First-principles data

formula & case & method & remark & initial-state O 1s core-level shift (CLS) from the mean O binding energy in the defect-free film [eV] & change in the atom's initial-state O 1s binding energy on introducing the defect [eV] \\
\hline
amorphous InGaZnO4 & O atom (bonded to 2 In and 1 Ga; to 2 In, 1 Ga and 1 Zn without the defect; 3.15 Å from the defect) at an O vacancy (charge 0; the missing O was bonded to 2 Ga and 1 Zn; nearest metals Ga at 1.4 Å, Ga at 1.5 Å, Zn at 2.8 Å, In at 2.9 Å and In at 3.4 Å) & r2SCAN & not checked against measurements; a learned potential made the glass; includes a lasting rearrangement of the glass; with the core hole its sign may differ & -0.01 & -0.55 \\